Computed values

Calculations on Mg3Cd4Hg2Zn3S12 in P31m with DFT (LDA) (remark: doubtful: it includes the strain energy of another functional's geometry) yield a formation energy of -0.84 eV/atom.

Calculations on the (11-20) surface of NaNbSeS in P-6m2 (8.5 Å film) with DFT (PBE) (remark: doubtful: it includes the strain energy of another functional's geometry) yield a surface energy of 1.10 J m⁻².

Calculations on the (10-10) surface of hcp Cd in P63/mmc (5.1 Å film) with DFT (PBEsol) yield a mean nearest-neighbor separation of 2.926 Å, a slab thickness between the outermost nuclei of 2.732 Å and a shortest nearest-neighbor distance of 2.926 Å.

With optB88-vdW, we obtain for MoWTaP3 in P3m1, No. 156 a near-Fermi-level density of states (DOS, window half-width ≈ 0.4 eV) of 0.417 states/eV per atom.